DFT results

Q: What does PBEsol on HSE06 geometries give for the Nb-Cl pair ($\mathrm{Nb_{Zr}}$–$\mathrm{Cl_{O}}$) in monoclinic ZrO$_2$ (charge -1, spin 1/2, on the O site with 3 Zr at a mean 2.09 Å, about C1 symmetry, nucleus: Zr with 7 O at 2.11 to 2.31 Å, 3.02 Å from the atom with the most spin) (remark: hardly checked against measurements for such a metal; the isotropic part is numerically unsure by about 3 MHz; the isotropic part lacks core polarization)?
A: The a$_{iso}$(⁹¹Zr) is -1.38 MHz.